With B2GP-PLYP-D3(BJ)//ωB97X-D3(BJ), we obtain for the gas-phase dissociative electron attachment e⁻ + AgCl(CNMe) → AgCl + CNMe⁻ (as loosely held pieces) (CNMe: methyl isocyanide) (remark: not checked against measurements) a thermochemical threshold at 0 K of 1.92 eV.